## Ca$_{2}$MnGe$_{2}$O$_{7}$ (P$\bar{4}$2$_{1}$m, no. 113)
PBE+U results
net magnetic moment μ: 0.00 μB per atom

## Pb2SnZnS4 (P4/mmm)
PBEsol results
formation energy per atom: -0.43 eV atom⁻¹

## Ti$_{4}$PbSiN$_{2}$ (P$\bar{6}$m2, no. 187)
PET-OMat-S (machine-learned potential) results
formation energy per atom: -1.07 eV atom⁻¹

## Y4C3 (I-43d)
PET-OMat-S (machine-learned potential) results
formation energy per atom: -0.30 eV atom⁻¹